DFT results

Sc3AgGa2 in P4/mmm was studied in r²SCAN, where its wavenumber of the lowest-lying optical phonon at the Brillouin zone centre (negative if imaginary) equals 85.47 cm-1.

NaPbTlBr6 in P312 was studied in SevenNet-l3i5+D3(BJ) (machine-learned potential), where its wavenumber of the lowest-lying optical phonon at the Brillouin zone centre (negative if imaginary) equals 12.67 cm-1.

Within PET-MAD-S 1.6 (machine-learned potential), LuTiN2 in No. 166 (cell parameters taken from YTiN2) is found to have a wavenumber of the lowest-lying optical phonon at the Brillouin zone centre (negative if imaginary) of 152.1 cm-1.

Zr5Ru3 in P4/mmm was studied in HSE06, where its wavenumber of the lowest-lying optical phonon at the Brillouin zone centre (negative if imaginary) equals 65.60 cm-1.

Within r²SCAN, NbSi4C5 in Imm2 is found to have a wavenumber of the lowest-lying optical phonon at the Brillouin zone centre (negative if imaginary) of 140.2 cm-1.

Within r²SCAN, SrCaLa4In2N2 in No. 139 (uniaxial strain ∥ [110]: +3.6%) is found to have a wavenumber of the lowest-lying optical phonon at the Brillouin zone centre (negative if imaginary) of -125.3 cm-1.

Mo2SiGe3 in Amm2 was studied in HSE06, where its wavenumber of the lowest-lying optical phonon at the Brillouin zone centre (negative if imaginary) equals 156.5 cm-1.

Within PET-MAD-S 1.6 (machine-learned potential), Cu2HgGeSe2Te2 in No. 42 is found to have a wavenumber of the lowest-lying optical phonon at the Brillouin zone centre (negative if imaginary) of 33.78 cm-1.

Cu2As in P4/nmm was studied in r²SCAN, where its wavenumber of the lowest-lying optical phonon at the Brillouin zone centre (negative if imaginary) equals 67.47 cm-1.

Within MACE-MPA-0 (machine-learned potential), Ti2Si3C5 in No. 119 is found to have a wavenumber of the lowest-lying optical phonon at the Brillouin zone centre (negative if imaginary) of 107.3 cm-1.

Ga4N3P in No. 156 was studied in HSEsol, where its wavenumber of the lowest-lying optical phonon at the Brillouin zone centre (negative if imaginary) equals 73.89 cm-1.

Mg2Sn2P3As in C2 (+0.75% biaxial strain in the (001) plane) was studied in HISS, where its wavenumber of the lowest-lying optical phonon at the Brillouin zone centre (negative if imaginary) equals 90.38 cm-1.

Zr2SnS5Se in P3m1 was studied in HSE06+D3(BJ), where its wavenumber of the lowest-lying optical phonon at the Brillouin zone centre (negative if imaginary) equals 29.66 cm-1.

Within HSE06, 1T-PdSe2 is found to have a wavenumber of the lowest-lying optical phonon at the Brillouin zone centre (negative if imaginary) of 147.3 cm-1.

CdB2PbO6 in No. 148 ((10-10) biaxial strain, ε = -1.2%) was studied in r²SCAN, where its wavenumber of the lowest-lying optical phonon at the Brillouin zone centre (negative if imaginary) equals 115.6 cm-1, its relative permittivity ε_r (electronic contribution, averaged over directions) equals 4.068 and its isotropically averaged refractive index n(λ → ∞) equals 2.017.

Ni3Al in No. 225 was studied in EAM (force field), where its wavenumber of the lowest-lying optical phonon at the Brillouin zone centre (negative if imaginary) equals 226.6 cm-1.